Calculated properties

bare TiN(100), inhibitor layer of pivalic acid (bound by tBuCOOH → C5H9O2* + ½ H2), 1.78 nm² cell, 0.6 molecules per nm² | r2SCAN+rVV10 (remark: its electronic state is in doubt) | mean surface-adsorbate O-Ti bond length: 2.08 Å | mean Bader charge of the largest adsorbed fragment of a molecule: -0.75 e | change in cell dipole moment relative to the uninhibited surface, positive with the positive end outward: -0.08 e Å